Calculated properties

formula  symmetry  system  functional  remark  result
zirconium oxide (ZrO2)  No. 137  Si replacing O  DD-RSH-CAM  an unsure finite-size correction  transition level above valence band (+6/+4) 5.18 eV; transition level below conduction band (+6/+4) 1.49 eV
tungstenite (tungsten disulphide)  No. 194  Ti interstitial  HSE06  a lower state may be missing; a less sure level; less sure for a partly filled d or f shell; this method missed its lab check  transition level above valence band (+2/+1) 1.07 eV; transition level below conduction band (+2/+1) 0.52 eV